Computed values

CuSCN (P63mc); r2SCAN; shear modulus 16.4 GPa; Young modulus 44.7 GPa; ν 0.36; crystallographic density D_x 2.98 g/cm³; inverse volume compressibility 45.0 GPa; elastic anisotropy index Aᵁ 4.5; vs measured: CuSCN (phase not stated): density 2.84 g/cm³